Computed values

compound, system, theory, remark, stable charge across the gap of In0.5Ga0.5As [e]
near-interface Ga dangling bond with three As back-bonds at Al2O3/In0.5Ga0.5As(110), "distance into In0.5Ga0.5As from interface 1: 1.1 Å (upper (110) face of In0.5Ga0.5As, Al2O3 overlayer)", DFT-r2SCAN, one site in one model; shallow levels aren't counted, 1